According to PBE0+D3(BJ), TaVO$_{5}$ [Pmn2$_{1}$] ((010) plane strained biaxially by +0.8%) has a theoretical smallest direct gap of 4.048 eV.
At the GGA-PBEsol level, PbHgSeTe [R3m] shows a volume of 27.7 Å³/atom.
At the GGA-PBE level, hexagonal chromium disilicide (under uniaxial strain of +2.4% in the [0001] direction, other dimensions fixed) shows a hole mass (harmonic mean over directions) of 1.161 m_e, an energy relative to the unstrained cell of 7.924 meV/atom and a uniaxial stress, positive in tension of 8.871 GPa. Experiment gives unstrained CrSi2 (C40, P6222) a hole mass of 5 m_e (density-of-states, approximate).
At the GGA-PBEsol level, AgAlO2 [P63/mmc] (+1.5% biaxial strain in the (0001) plane) shows a static permittivity of 10.5.